Crystal; Space group; System; Method; Remark; Result
monoclinic Ga₂Al₂PSbAs₂; Pm; -; GAM; -; bulk elastic modulus 57 GPa
CuAu-ordered copper indium disulfide; P4̄m2; Pd dopant on an In site (PdIn), 1-in-8 replacement; GGA-PBEsol; doubtful; substitutional energy 1.65 eV
BaSr2CrF8; P-1; (110) surface, 7.1 Å film; HSE; -; calculated bandgap energy 4.72 eV
monoclinic NaHf₂VF₁₁; C2/m; O dopant on a F site (O_F) (site 1 of 5), 1-in-22 replacement; r²SCAN; -; "unit-cell parameter a 9.050 Å; b-axis length 6.743 Å; c-axis lattice parameter 7.632 Å; avg. dopant–NN distance (2 neighbors) 1.922 Å; ΔV/V (per-atom volumes) -2.467 %"
hexagonal TaCrB₄(112̄0) surface; P6/mmm; film 6.1 angstroms in thickness; GGA-PBEsol; -; electron work function 5.05 eV
Y3Rh2In; P4/mmm; -; r2SCAN+rVV10; -; DOS within ~0.2 eV of EF 0.492 states/eV per atom
orthorhombic Li₅AgCu; Imm2; -; r2SCAN+D3(BJ); -; atomic volume 15.0 A^3/atom
orthorhombic Ti₃Sn(110) surface; -; film 5.0 angstroms in thickness; HSE; -; DOS within ~0.2 eV of EF 1.144 states/eV per atom
orthorhombic Mg₅YPt; Cmcm; Zn dopant on a Pt site (ZnPt), 1-in-6 replacement; r²SCAN; -; "unit-cell parameter a 4.297 Å; b-axis length 10.12 Å; c-axis lattice parameter 14.25 Å; avg. dopant–NN distance (9 neighbors) 2.881 Å; ΔV/V (per-atom volumes) 0.449 %"
monoclinic TaOCl₂Br; C2/m; -; HSE06+D3(BJ); -; "calculated width of the largest electronic gap close to EF 3.803 eV; calculated energy of the lowest unoccupied state relative to the highest occupied state 3.803 eV"
Ga4SiGeSe2; I-4; -; M06-SX; -; atomic volume 23.3 A^3/atom
tetragonal Ti₅Au₂Al; I4/mmm; -; EAM (force field); -; wavenumber of the lowest-lying optical phonon at the Brillouin zone centre (negative if imaginary) 79.77 cm^-1